Computed values

Ni substituting for Hf (NiHf) in m-hafnium dioxide (most stable configuration of each charge state) was studied in DD-r2SCAN (remark: the spin is unsure; not checked against measurements), where its relaxation volume (charge -1, Fermi level at the valence band top) equals -0.9 Å³ and its relaxation volume (charge -1, Fermi level at the conduction band bottom) equals -2.2 Å³. Within optB88-vdW//rev-vdW-DF2, NH3 adsorbed on TiN(100) exposing both N and Ti atoms (remark: the same calculation in rev-vdW-DF2 missed its lab check) is found to have an adsorption energy (negative if bound) of -0.89 eV. A surface F atom (bonded to 2 In; level with the surface's top heavy atom; one of 3 alike) of bixbyite In2O3(111) fluorinated to 3.4 bridge-bonded F atoms nm⁻² was studied in HSE06 ΔSCF on r2SCAN+rVV10 geometries (remark: its lab check passed, but had no case like this), where its core-level F 1s binding energy (from the vacuum level, calibrated to one measured line) equals 689.19 eV. the reaction Al(C2H5)Br* → Al(C2H5)* + Br* on Al-terminated Al3Ta(110) was studied in rev-vdW-DF2 (remark: the saddle has no imaginary mode on a rigid slab), where its Al-Br distance in the transition state (breaking bond) equals 4.83 Å and its zero-point correction to the forward barrier equals -0.01 eV. the gas-phase dissociation ZnEtPh → ZnEt + Ph was studied in PBE0-D3(BJ)//ωB97X-D3(BJ) (remark: not checked against measurements), where its bond dissociation energy at 0 K equals 3.33 eV. Within optB88-vdW//r2SCAN+rVV10, the reaction MoO2Br* + H2 → MoHO2* + HBr on amorphous SiO2 with 4.1 OH per square nanometre, following O-H* + MoO2Br2 → O-MoO2Br* + HBr (lateral cell area: 1.45 nm²) (remark: not checked against measurements; one patch of a glass that a learned potential made; the reference surface relaxed to a lower form; the slab has a lower form) is found to have a reaction energy (from the separated reactants to the adsorbed products) of 1.12 eV, a reaction energy (from the separated reactants to the separated products) of 1.44 eV and a desorption energy of the gaseous product of 0.32 eV. Within DFT (r2SCAN), Cl substituting for O (ClO) in zinc(II) oxide is found to have a Bader charge of the Cl atom (defect charge +1) of -0.64 e. Within ωB97M-V//ωB97X-D3(BJ), gaseous ZnEt(OSiH3) (name: ethyl(siloxo)zinc) is found to have a Zn 4s share of the extra electron's orbital in the relaxed anion of 43 %, a C 2p share of the extra electron's orbital in the relaxed anion of 13 %, a C 2s share of the extra electron's orbital in the relaxed anion of 5 %, a O 2p share of the extra electron's orbital in the relaxed anion of 5 %, a share of the extra electron's orbital in the relaxed anion that lies outside the free atoms' occupied shells of 28 % and a root-mean-square radius of the extra electron's orbital in the relaxed anion of 2.3 Å. the gas-phase ion-pair formation e⁻ + HfF(NMe2)3 → Hf(NMe2)3⁺ + F⁻ + e⁻ was studied in PBE0-D3(BJ)//ωB97X-D3(BJ) (remark: not checked against measurements), where its thermochemical threshold energy at 0 K equals 8.93 eV. cation-codoped polar orthorhombic ZrO2 containing Y (6.25% of cation sites) and Ta (6.25% of cation sites) (Zr28Y2Ta2O64 SQS (one configuration), (001) film strained biaxially by 0%, collective polarization reversal with role reversal of polar and spacer layers) was studied in HSE06 on r2SCAN+rVV10 geometries, where its theoretical band gap (at the transition state) equals 5.5 eV. Interstitial Mn in 4H-SiC in P63mc (4H polytype, charge +1, no free-carrier scattering, averaged over directions) was studied in r2SCAN + T-matrix and Boltzmann transport (remark: this method missed its lab check on dopants that give free carriers; the defect's scattering is probably a little low), where its threshold defect concentration (lowering the lattice thermal conductivity at 300 K by 10%) equals 7e+18 cm⁻³ and its threshold defect concentration (lowering the lattice thermal conductivity at 300 K by 50%) equals 1.1e+20 cm⁻³. vacancy-compensated Mg-doped Hf0.5Zr0.5O2 (monoclinic, P21/c) with 3.12% Mg on cation sites and 1.56% vacancies on O sites (epitaxial constraint: polar phase (111), biaxial strain +3%, orientation of lowest energy for this phase, 1 SQS, Zr16Hf15MgO63) was studied in DFT-LDA (remark: not checked against measurements), where its mean static permittivity (at fixed strain) equals 19.5, its static permittivity normal to the film (at fixed strain, with its long axis at about 55° to the film's normal, its twofold axis at about 55° to the film's normal and the normal within its obtuse angle) equals 19.9, its mean optical permittivity equals 5.20, its lowest principal static permittivity (at fixed strain) equals 16.1, its middle principal static permittivity (at fixed strain) equals 20.5 and its highest principal static permittivity (at fixed strain) equals 21.8. Within r2SCAN+rVV10, Ti-doped tetragonal Hf0.5Zr0.5O2 (P42/nmc) with 12.5% of the cation sites substituted (fully relaxed, single Hf14Zr14Ti4O64 SQS) (remark: the tetragonal cell is distorted, and is tetragonal only on average) is found to have an effective coordination number of Ti of 4.8, a mean bond length of Ti of 1.914 Å, an effective coordination number of Hf of 6.3, a mean bond length of Hf of 2.118 Å, an effective coordination number of Zr of 6.5 and a mean bond length of Zr of 2.141 Å. Within transition-state theory on rev-vdW-DF2//r2SCAN+rVV10, the reaction Mo(cht)(CO)2* + H2 → Mo(cht)(CO)(H2)* + CO on Si3N4 (amorphous, 4.3 NH2/nm² and 4.3 NH/nm²) with the adsorbate from Mo(cht)(CO)3 → Mo(cht)(CO)2* + CO (in-plane cell area 1.16 nm², pressure of the gas 10 Pa) (remark: not checked against measurements; its edge-sharing tetrahedra may be unusually reactive; one patch of a glass that a learned potential made; the slab has a lower form; with estimated vibrations) is found to have a log10 of the rate constant of the reaction from the adsorbed state in s⁻¹ (250 °C) of -7.8. an interstitial hydrogen impurity just beneath the (100) face of copper (H in its lowest-energy position at depths up to 2.15 Å, 1.7 atoms nm⁻²) was studied in RPBE on rescaled rev-vdW-DF2 geometries (remark: the same calculation in rev-vdW-DF2 missed its lab check on pure metals), where its absorption energy (H taken from gaseous ½ H2, negative if exothermic) equals 0.70 eV and its energy relative to H on the surface equals 0.65 eV. Zn(C2H5)(acac)* → Zn(C2H5)* + acac* on Ru(0001) (acac: acetylacetonate) was studied in rev-vdW-DF2 (remark: this method missed its lab check), where its activation barrier from the adsorbed reactant equals 0.11 eV and its energy of the transition state relative to the gas-phase reactant equals -2.48 eV. Within RPBE//rev-vdW-DF2, CHCHCHCHCCC* dissociation to CCHCHCHCCC* + H* at the (110) surface of molybdenum is found to have an activation barrier from the adsorbed reactant of 0.44 eV. Within DFT-LDA, AlN (wurtzite), O content 6.25% of anion sites, compensating cation vacancies 2.08% of cation sites (Al47N45O3 supercell, -1% biaxial strain in the (0001) film plane) (remark: not checked against measurements) is found to have a longitudinal sound speed along c at open circuit of 10.99 km/s. Within transition-state theory on r2SCAN+rVV10, one NO molecule in hydrogenated amorphous silicon carbide (SiC:H) with 42% H (modelled as Si40C44H60) (at one cell's bottleneck, in a ring of 9 Si and 9 C atoms, centred 1.74 Å from the nearest atom of the undisturbed glass, closest contact O to H 1.89 Å) (remark: not checked against measurements; the glass is a bond-switching model; the search can miss sites where the gas takes an electron or reacts; for the intact gas, which may also react with the glass; the gas is partly an ion, which semilocal DFT favours; the barrier is only a lower bound for its path; a lower path may be missing; uncertain by an order of magnitude or more; a real film may be far more permeable) is found to have a log10 of the permeability in mol/(m s Pa) (that cell's, dilute gas, 25 °C) of -38.1, a log10 of the permeability in mol/(m s Pa) (that cell's, dilute gas, 200 °C) of -29.9 and a log10 of the permeability in mol/(m s Pa) (that cell's, dilute gas, 400 °C) of -25.7. The band of the Ge-Cl stretch of Cl bonded to Ge (mixed with the motion of the slab's own bonds; 9 modes per cell) on Ge(111), with one Cl on each top Ge atom (1.2 nm² cell) was studied in r2SCAN+rVV10, where its mean length of the stretching bonds equals 2.156 Å and its Cartesian force constant between the bond's two atoms (along the bond) equals 13.4 eV/Å². δ-AuSn in P63/mmc was studied in PBEsol + Boltzmann transport with electron-phonon scattering (remark: the same calculation in r2SCAN missed its lab check on Hall coefficients for a constant mean free path), where its ordinary weak-field Hall coefficient at 295 K (negative if electron-like) (field along a) equals -1.50 ×10⁻¹⁰ m³/C, its ordinary weak-field Hall coefficient at 295 K (negative if electron-like) (field along c) equals -1.65 ×10⁻¹⁰ m³/C, its ordinary weak-field Hall coefficient at 295 K (negative if electron-like) (averaged over directions) equals -1.55 ×10⁻¹⁰ m³/C and its phonon-limited Hall mobility at 295 K (from the means over directions) equals 15 cm²/(V s). Within PBE0-D3(BJ)//ωB97X-D3(BJ), the gas-phase dissociative ionization e⁻ + HOCl → ClO⁺ + H + 2 e⁻ (remark: not checked against measurements) is found to have a thermochemical threshold energy at 0 K of 14.59 eV. the aqueous cleavage of the Zn-O bond of Zn(OH)(H2O)2-OSn(OH)3 (a cluster model of an oxide of In, Ga, Zn or Sn, such as IGZO or ITO) by H3PO4 (3 further explicit waters, etchant at 1 mol/L, a path on which the metal first binds the new group) was studied in ωB97M-V/SMD//B3LYP-D4 (remark: this method missed its lab check; includes the metal's uptake of water; the metal may hold too few waters; forms with a further bridge, which can be much lower, were left out), where its electronic energy of the reactant complex relative to the separated reactants equals -188.3 kJ/mol, its electronic energy of the first transition state relative to the separated reactants (Zn-O forms) equals -182.8 kJ/mol, its electronic energy of the intermediate relative to the separated reactants (with the bond whole and a new group other than water on the metal) equals -205.0 kJ/mol, its electronic energy of the second transition state relative to the separated reactants (Zn-O breaks) equals -188.4 kJ/mol and its electronic energy of the product complex relative to the separated reactants equals -188.9 kJ/mol. One CO molecule in Si44N62H26 supercell representing amorphous SiN:H with 20 at% H (bottleneck in one glass cell, ring composition 9 Si + 9 N, center-to-nearest-atom distance 1.87 Å in the unperturbed host, shortest contact r(C···H) = 1.84 Å) was studied in r2SCAN+rVV10 (remark: not checked against measurements; the glass is a bond-switching model; for the intact gas, which may also react with the glass), where its barrier to permeation (highest point of the easiest path through the glass, relative to the free gas) equals 0.97 eV, its barrier to diffusion (highest point of the easiest path through the glass, relative to the lowest site) equals 1.42 eV and its zero-point correction to the barrier to permeation equals 0.06 eV.